{"compound": "amorphous InGaZnO4 of low density (5.53 g/cm³)", "system": "Ga atom (bonded to 4 O at 1.77 to 1.92 Å), defect-free, quenched sample 2", "method": "r²SCAN with semicore states", "remark": "such values missed their lab check; a learned potential made the glass", "gallium-71 quadrupolar coupling C_Q [MHz]": 22.9}
{"compound": "amorphous indium gallium zinc oxide with an atomic ratio of In:Ga:Zn = 1:4:1", "system": "Ga atom (bonded to 5 O at 1.87 to 2.15 Å), pristine structure from quench run 1", "method": "r²SCAN", "remark": "such values missed their lab check; a learned potential made the glass", "gallium-71 quadrupolar coupling C_Q [MHz]": 14.7, "electric field gradient asymmetry parameter": 0.66}
{"compound": "amorphous In-Ga-Zn oxide (In:Ga:Zn = 1:1:2)", "system": "Ga atom (bonded to 4 O at 1.82 to 1.84 Å), defect-free, quenched sample 4", "method": "r²SCAN", "remark": "such values missed their lab check; a learned potential made the glass; the sign means little, as η is near 1", "gallium-71 quadrupolar coupling C_Q [MHz]": 6.7, "electric field gradient asymmetry parameter": 0.91}
{"compound": "am-Ga2O3", "system": "Ga atom (bonded to 5 O at 1.83 to 2.13 Å), pristine structure from quench run 1", "method": "r²SCAN", "remark": "such values missed their lab check; a learned potential made the glass", "gallium-71 quadrupolar coupling C_Q [MHz]": -17.9, "electric field gradient asymmetry parameter": 0.74}
{"compound": "amorphous indium gallium zinc oxide with an atomic ratio of In:Ga:Zn = 2:2:1", "system": "Ga atom (bonded to 4 O at 1.83 to 1.86 Å) (the 2nd highest in coupling of 3 such), pristine structure from quench run 8", "method": "LAK on r²SCAN geometries", "remark": "such values missed their lab check; a learned potential made the glass", "gallium-71 quadrupolar coupling C_Q [MHz]": 6.3}
{"compound": "amorphous indium gallium zinc oxide with an atomic ratio of In:Ga:Zn = 3:2:1", "system": "Ga atom (bonded to 4 O; 3.95 Å from the defect) at interstitial H (charge -1; as a hydroxyl; nearest metals Zn at 2.5 Å, Ga at 2.5 Å, In at 2.7 Å, In at 2.8 Å and Ga at 3.0 Å)", "method": "LAK on r²SCAN geometries", "remark": "such values missed their lab check; a learned potential made the glass; metals trap two of the electrons, and in HSE06 such forms are almost never as stable as charge +1", "gallium-71 quadrupolar coupling C_Q [MHz]": -8.7}
{"compound": "amorphous indium gallium zinc oxide with an atomic ratio of In:Ga:Zn = 2:1:1", "system": "Ga atom (with a share of the trapped electrons; neighbours O at 1.84, 1.89 and 1.95 Å; nearest metal Zn at 2.37 Å; 2.61 Å from the defect) at an O vacancy holding one H (charge -1; as H on metal; the missing O was bonded to 3 In and 1 Ga; nearest metals In at 1.8 Å, In at 2.4 Å, Ga at 2.6 Å, In at 3.5 Å and In at 3.6 Å)", "method": "LAK on r²SCAN geometries", "remark": "such values missed their lab check; a learned potential made the glass; it may ionize in a larger cell; metals trap two of the electrons, and in HSE06 such forms are almost never as stable as charge +1; includes a lasting rearrangement of the glass", "gallium-71 quadrupolar coupling C_Q [MHz]": -23.2, "electric field gradient asymmetry parameter": 0.42}
{"compound": "amorphous Ga-Zn oxide (Ga:Zn = 2:1)", "system": "Ga atom (bonded to 4 O; 3.78 Å from the defect) (the higher in coupling of 2 such) at an O vacancy (charge 0; the missing O was bonded to 3 Ga; nearest metals Ga at 1.4 Å, Ga at 1.6 Å, Ga at 2.3 Å, Zn at 3.2 Å and Ga at 3.3 Å)", "method": "LAK on r²SCAN geometries", "remark": "such values missed their lab check; a learned potential made the glass", "gallium-71 quadrupolar coupling C_Q [MHz]": 21.2}